First-principles data

Compound & Space group & System & Theory & Remark & Result \\
\hline
chalcopyrite AlGaP2 & - & - & r²SCAN & - & energy above hull 4 meV/atom; cohesive energy 3.93 eV/atom; density 3.23 g/cm³ \\
Ba2RhIr & R3m & - & r2SCAN+rVV10 & - & states at Fermi level with spin-orbit coupling 0.81 per eV per atom \\
Ag2CdSnS4 & I-42m & V on Sn's site & r2SCAN+rVV10 with HSE06 band edges & - & zero phonon line (electron capture at charge +1) 0.73 eV; relaxation energy (electron capture at charge +1) 0.22 eV; mean phonon energy (electron capture at charge +1) 40 meV; lower bound on the Huang Rhys factor (electron capture at charge +1) 5.5; classical barrier to nonradiative capture (electron capture at charge +1) 0.30 eV; emission peak if radiative (electron capture at charge +1) 0.51 eV \\
(11-20) Ge4TeSe3 surface & R3m & top layer a half layer of Ge2Se2, then Ge2TeSe & r2SCAN+rVV10 & - & surface energy 0.4 J/m2 \\
LiAuF4 & C2/c & Eu on Li's site, in the growth that favours it most & r2SCAN with HSE06 band edges & - & formation energy with Fermi level in mid gap 2.24 eV \\
SnMgAg2S4 & P-42m & point defect Ag_Mg & HSE06 & - & transition level above valence band (0/-1) 0.38 eV; transition level below conduction band (0/-1) 1.22 eV \\
(001) AlGaMn4 surface & P-1 & top layer Mn2Ga, then Mn2Al & r²SCAN & - & work function 4.3 eV \\
cesium tetrafluoroantimonate(III) & Pbam & point defect H_i & r2SCAN with HSE06 band edges & - & transition level above valence band (+1/-1) 3.27 eV; transition level below conduction band (+1/-1) 2.58 eV \\
AgB2S4O16 & P-1 & (110) surface, ending in O over half a plane of O, S (out of SO), O (out of SO), half a plane of O, O, B, S, O and O & r²SCAN & - & filled surface states above valence top 0.54 eV; tensile surface stress averaged over directions -0.3 N/m \\
(010) C12H8N2O6U surface & Cc & top layer a half layer of O, then H (out of C2OH), a half layer of C, H, C2O (out of C2OH), a half layer of O and C & r2SCAN+rVV10 & - & calculated gap at face 2.12 eV \\
copper magnesium tin sulfide & I-42m & point defect Cu_Mg & r2SCAN with HSE06 band edges & - & unpaired electrons (charge +1) 2; unpaired electrons (charge -1) 0.00 \\
Tl2SrGeO4 & Pmn21 & - & HSE06 & - & calculated layer band gap 3.59 eV \\
(0001) NbSnS2 surface & P6_3/mmc & top layer S, then Nb & r²SCAN & - & work function 6.0 eV \\
ZnAs2O4 & P21/c & As on Zn's site & r2SCAN+rVV10 with HSE06 band edges & further charges may be stable & emission width at 300 K (hole capture at charge 0) 0.74 eV \\
(11-1) C6H12CaMnO12 surface & C2/c & top layer H (out of CaCH2O), then O, HO (out of H2O), H (out of H2O), CaCHO (out of CaCH2O) and HO, from the bulk band edges & r2SCAN+U+rVV10 & - & electron affinity 2.6 eV \\
bismuth orthoborate & P2_1/c & point defect Va_O, reduced coordinates (0.26, 0.02, 0.36), position 4e & DD-RSH-CAM & further charges may be stable & transition level above valence band (+2/0) 3.50 eV; transition level below conduction band (+2/0) 1.88 eV; transition level above valence band (0/-2) 4.14 eV; transition level below conduction band (0/-2) 1.25 eV \\